crystal, case, method, remark, Bader charge of Rh (ground state) [e], "Bader charge of Rh (with the core hole, counting its charge) [e]"
bare Rh(111), "surface Rh atom (bonded to 9 Rh, and to C of the adsorbate; 0.1 Å above the adsorbate-free surface's top heavy atom) beside reacted ZnEt2 (split into C2H5Zn (on Rh) and C2H5 (on Rh)), coverage 1.01 per nm²", r2SCAN on r2SCAN+rVV10 geometries, other products may be lower, 0.06, -0.07